Computed values

DFT-LDA run on AgBrCl in P-1 finished: formation energy = -0.36 eV/atom